LiTlBr₂Cl₂ [P2₁/m, #11] (2 + 2 superlattice) was studied in rev-vdW-DF2, where its atomic volume equals 26.2 Å3/atom.
ordered Cu₅Al₀.₅In₀.₅ [P6̄2m, #189] (1 + 1 superlattice) was studied in r2SCAN, where its N(E) within ~0.4 eV of E_F equals 0.270 states/eV per atom.